{"formula": "tetragonal (P42/nmc) Hf0.5Zr0.5O2 with Ca on 3.12% of the cation sites and compensating vacancies on 1.56% of the O sites", "case": "clamped to the polar phase's (001) plane at -2% biaxial strain, in its own lowest orientation, one quasi-random Zr16Hf15CaO63 cell", "xc": "r2SCAN+rVV10", "cell volume normalised by the number of cation sites [Å3]": 33.09, "average in-plane stress (positive = tensile, negative = compressive) [GPa]": -3.4}
{"formula": "a free-standing (110) film of 6 cation layers cut from tetragonal (P42/nmc) ZrO2", "case": "indexed on a 3.6 × 3.6 × 5.2 Å cell, with 2 H2O taken up on each face per 26 Å² cell", "xc": "LDA on r2SCAN+rVV10 geometries", "remark": "not checked against measurements; sensitive to the arrangement of H", "magnitude of the vacuum-level step across the film [eV]": 0.01}
{"formula": "the aqueous oxidation of the Si-Si bond of SiH2(OH)-SiH(SiH3)2 (a cluster model of silicon) by HO2⁻", "case": "3 further explicit waters, etchant at 1 mol/L, multistep oxidation", "xc": "LC-ωPBE-D3(BJ)/SMD//B3LYP-D4", "remark": "this method missed its lab check; the change with temperature is unreliable", "base-10 logarithm of the per-bond Eyring rate in s⁻¹ at 80 °C and an etchant concentration of 1 mol L⁻¹": 6.6}
{"formula": "reaction Al(hfac)(CH3)* → Al(hfac)* + CH3* on Rh(211)", "case": "hfac: hexafluoroacetylacetonate", "xc": "r2SCAN+rVV10//rev-vdW-DF2", "remark": "the same calculation in rev-vdW-DF2 missed its lab check; the slab's lower magnetic state isn't used", "intrinsic activation energy of the surface step, from the adsorbed reactant [eV]": 0.07}
{"formula": "ferroelectric LiTaO3", "case": "yttrium dopant on a tantalum site (Y_{Ta})", "xc": "HSE06", "nearest-neighbour Y–O distance, charge state -2 [Å]": 2.14, "Y dopant offset from the lattice site at q = -2 [Å]": 0.02}
{"formula": "amorphous In-Ga-O with In:Ga = 1:1", "case": "108 O atoms, defect-free, quenched sample 2", "xc": "r2SCAN", "remark": "not checked against measurements; a learned potential made the glass", "average initial-state O 1s binding energy shift of the 9 atoms coordinated by 3 Ga, relative to the average over all O atoms [eV]": 0.36, "mean initial-state O 1s core-level shift (CLS) of the 34 sites with 2 In and 1 Ga nearest neighbours, relative to the mean binding energy of all O sites [eV]": -0.25, "mean initial-state O 1s core-level shift (CLS) of the 20 sites with 2 In and 2 Ga nearest neighbours, relative to the mean binding energy of all O sites [eV]": 0.15, "average initial-state O 1s binding energy shift of the 5 atoms coordinated by 3 In, relative to the average over all O atoms [eV]": -0.41, "mean initial-state O 1s core-level shift (CLS) of the 20 sites with 3 In and 1 Ga nearest neighbours, relative to the mean binding energy of all O sites [eV]": 0.16, "mean initial-state O 1s core-level shift (CLS) of the 16 sites with 1 In and 2 Ga nearest neighbours, relative to the mean binding energy of all O sites [eV]": -0.02}
{"formula": "Te-substituted Si3Ge (P-4m2, 2.08% of Si atoms replaced, dopant density 7.5×10²⁰ cm⁻³)", "case": "ordered alloy, periodic array of neutral dopants, site beside 2 Si and 2 Ge, at the undoped r2SCAN lattice, site symmetry mm2, no spin-orbit coupling", "xc": "LAK on r2SCAN geometries", "remark": "not checked against measurements; another form is close in energy, and other methods may prefer it", "M_rms·V_cell for dopant scattering of electrons (q = 0.57 Å⁻¹, states 0.21 eV from E_c) [eV Å³]": 28}
{"formula": "the gas-phase dissociative ionization e⁻ + Ti(NMe2)(OH) → Ti(NMe2) + OH⁺ + 2 e⁻", "xc": "B2GP-PLYP-D3(BJ)//ωB97X-D3(BJ)", "remark": "not checked against measurements; a ground state's spin is unsure", "thermodynamic threshold (T = 0 K) [eV]": 18.24}
{"formula": "CpH/Mo(110)", "xc": "r2SCAN+rVV10//rev-vdW-DF2", "remark": "the same calculation in rev-vdW-DF2 missed its lab check", "adsorption energy E_ads (negative = bound) [eV]": -2.81, "formation energy referenced to gas-phase CH4 and H2 [eV]": 3.95}
{"formula": "amorphous Al2O3 with 7.2 OH per nm²", "case": "reaction OH* + ethanedithiol → C2H5S2* + H2O (ethanedithiol = 1,2-ethanedithiol), 1.11 nm² cell, gas at 10 Pa", "xc": "transition-state theory on HSE06-D3(BJ)//r2SCAN+rVV10", "remark": "r2SCAN+rVV10 missed its lab check on sticking probabilities; one patch of a glass that a learned potential made; the slab has a lower form", "log10 of the net rate per site in s⁻¹ at 150 °C, ignoring competing reactions": 3.6, "log10 of the net rate per site in s⁻¹ at 250 °C, ignoring competing reactions": 2.4, "log10 of the net rate per site in s⁻¹ at 350 °C, ignoring competing reactions": 1.7, "log10 of the net rate per site in s⁻¹ at 450 °C, ignoring competing reactions": 1.1}
{"formula": "tetragonal SrTiO3", "sg": "I4/mcm", "case": "vacancy–vacancy defect pair (V_{Ti}–V_{O}), charge -1, spin 1/2, on the O site with 4 Sr and 2 Ti at a mean 2.49 Å, about C1 symmetry, nucleus: O with 2 Ti at 1.89 to 2.05 Å and 2 Sr at 2.73 Å, 5.04 Å from the atom with the most spin", "xc": "r2SCAN on HSE06 geometries", "remark": "this charge is never the stable one; some of the distortion may be the host's own; in a test radical the isotropic part was over 25% off the all-electron value", "isotropic hyperfine parameter a for ¹⁷O [MHz]": -5.33, "anisotropic part b of the ¹⁷O hyperfine interaction (A∥ = a_iso + 2b) [MHz]": -4.36}
{"formula": "amorphous In-Ga-Zn oxide (In:Ga:Zn = 10:1:1)", "case": "O atom (bonded to 2 In and 1 Ga; 2.98 Å from the defect) at an O vacancy holding one H (charge -1; as H on metal; the missing O was bonded to 3 In; nearest metals In at 2.1 Å, In at 2.1 Å, In at 3.1 Å, In at 3.6 Å and Ga at 3.7 Å)", "xc": "HSE06 on r2SCAN geometries", "remark": "such values missed their lab check; a learned potential made the glass; it may ionize in a larger cell; metals trap two of the electrons, and in HSE06 such forms are almost never as stable as charge +1; includes a lasting rearrangement of the glass", "¹⁷O quadrupolar coupling constant C_Q [MHz]": 4.89}
{"formula": "otherwise H-covered Si(001)-2×1", "case": "reaction Si3H8(g) → Si2H5* + SiH3* (dissociative adsorption) at neighbouring atoms of two dimers in one row (bare Si and bare Si), 2.36 nm² cell", "xc": "rev-vdW-DF2//r2SCAN+rVV10", "remark": "not checked against measurements", "adsorption energy before reaction (negative if bound) [eV]": -0.56, "ΔE_rxn from the separated reactants to the product [eV]": -2.84}
{"formula": "amorphous In-Ga-O with In:Ga = 2:1", "case": "O atom (bonded to 3 In and 1 Ga; 3.43 Å from the defect) at interstitial H (charge +1; as a hydroxyl; nearest metals In at 2.6 Å, In at 2.6 Å, In at 2.9 Å, In at 3.2 Å and Ga at 3.4 Å)", "xc": "LAK on r2SCAN geometries", "remark": "such values missed their lab check; a learned potential made the glass", "¹⁷O quadrupolar coupling constant C_Q [MHz]": -2.28}
{"formula": "non-crystalline GeS2", "case": "reaction Ge-S + HF → Ge-F + H-S of one molecule with one Ge-S bond, at one 2.35 Å bond picked for a low transition state, with the attacked Ge bonded to 2 S, and the leaving S to 2 Ge at an angle of 83° to the bond, in the product", "xc": "r2SCAN+rVV10", "remark": "a learned potential made the glass; the attacked bond doesn't fully break", "Bader atomic charge Q of the attacked germanium centre [e]": 1.13, "q_Bader(leaving S) [e]": -0.34, "net atomic charge of the molecule's F from Bader analysis [e]": -0.76, "net Bader charge on the transferring H [e]": 0.03}
{"formula": "a free-standing (110) film of 2 cation layers cut from tetragonal (P42/nmc) HfO2", "case": "indexed on a 3.6 × 3.6 × 5.2 Å cell, in-plane lattice relaxed, with areas as cut, bare, held to its symmetry", "xc": "HSE06 on r2SCAN+rVV10 geometries", "remark": "not checked against measurements; the film left that phase as it relaxed, and what it became depends on the search", "surface excess energy per unit area relative to the parent crystal, averaged over both sides [J/m²]": 2.363, "energy with respect to the bulk monoclinic (P21/c) phase [meV per cation]": 2072.0, "magnitude of the vacuum-level step across the film [eV]": 0.00}
{"formula": "interstitial O in a stack of monoclinic HfO2(001) between TiN(111) electrodes", "case": "7.2 Å from the electrode's outer plane at interface 1, in the monoclinic HfO2, 6.3×10¹³ per cm²", "xc": "r2SCAN", "remark": "one site in one model; the defect moves or rebonds away from this site; includes a wider rearrangement of the stack; only one void was searched; not checked against measurements", "E_f at the electrode's E_F (O2 molecule reference) [eV]": -4.93}
{"formula": "gaseous SiF3O⁺", "case": "triplet, cation of: trifluorosiloxy radical", "xc": "ωB97X-D3(BJ)", "Si–O separation [Å]": 1.949, "center–ligand internuclear distance R(Si–F) [Å]": 1.535, "F–Si–F angle [degrees]": 118, "∠F–Si–O [degrees]": 98}
{"formula": "aqueous cleavage of the Si-Si bond of Si(NH2)3-SiH3 (a cluster model of silicon-rich nitride) by HF", "case": "3 further explicit waters, etchant at 1 mol/L, associative path", "xc": "LC-ωPBE-D3(BJ)/SMD//B3LYP-D4", "remark": "this method missed its lab check", "complexation free energy at 25 °C (reactant complex minus separated reactants) [kJ mol⁻¹]": -0.7, "ΔG‡(TS1) vs. separated reactants (Si–O formation, 25 °C) [kJ mol⁻¹]": 18.8, "ΔG of the first intermediate (adduct) vs. separated reactants at 25 °C [kJ mol⁻¹]": -5.5, "ΔG(TS2, 2 H transfers) vs. separated reactants at 25 °C [kJ mol⁻¹]": 7.1, "Gibbs free energy of the second intermediate (adduct) relative to the separated reactants at 25 °C [kJ mol⁻¹]": -11.6, "Gibbs energy ΔG of transition state 3 (involving 2 hydrogen transfers) at 25 °C referenced to the reactants at infinite separation [kJ mol⁻¹]": -3.2}
{"formula": "SiH2Cl2 on an initially clean (110) surface of GaAs", "case": "coverage 0.74 per nm², reacted: split into SiH2Cl (on As) and Cl (on Ga), 1 Si-Cl bond opened", "xc": "RPBE-D3//r2SCAN+rVV10", "remark": "the same calculation in r2SCAN+rVV10 missed its lab check; other products may be lower", "reaction energy for chemisorption from the gas, with reaction at the surface (negative = exothermic) [eV]": -1.00}
{"formula": "dissociation of adsorbed cyclo[CH2CH2CH2CH2CH2CH] into cyclo[CH2CH2CH2CH2CHCH]* and H* on Cu(111)", "xc": "harmonic transition-state theory on RPBE//rev-vdW-DF2", "log10 of the rate constant of the forward reaction in s⁻¹ at 200 °C": 5.3, "log10 of the rate constant of the forward reaction in s⁻¹ at 300 °C": 6.8, "log10 of the rate constant of the forward reaction in s⁻¹ at 400 °C": 7.8, "base-10 logarithm of the per-site reverse rate constant in s⁻¹ at 300 °C and unit coverages": 3.7}
{"formula": "rock-salt LaS", "case": "r2SCAN structure", "xc": "LAK + Boltzmann transport with a constant relaxation time", "remark": "the same calculation in r2SCAN missed its lab check on Hall coefficients for a constant mean free path; without dispersion, so weakly bound layers or chains may lie too far apart", "normal Hall coefficient at 295 K (low field, negative for n-type conduction) [×10⁻¹⁰ m³/C]": -2.82}
{"formula": "InGaZnO4 (amorphous, quench rate = 270 K/ps)", "case": "O atom (bonded to 2 In and 2 Zn; 3.83 Å from the defect) at an O vacancy holding one H (charge +1; as H on metal; the missing O was bonded to 1 In, 1 Ga and 2 Zn; nearest metals Zn at 1.6 Å, In at 2.2 Å, Zn at 2.6 Å, Ga at 3.1 Å and In at 3.4 Å)", "xc": "LAK on r2SCAN geometries", "remark": "such values missed their lab check; a learned potential made the glass; includes a lasting rearrangement of the glass; the sign means little, as η is near 1", "¹⁷O quadrupolar coupling constant C_Q [MHz]": -2.79}
{"formula": "aq. reaction producing H2O + GaCl2(OSbH2)(H2O) from H2O2 + GaCl2(SbH2)(H2O)", "case": "undissociated molecules at 1 mol/L in pure water, no explicit solvent", "xc": "LC-ωPBE-D3(BJ)/SMD//B3LYP-D4", "remark": "checked against only a few measurements", "Δ_rG(25 °C) [kJ mol⁻¹]": -348.2}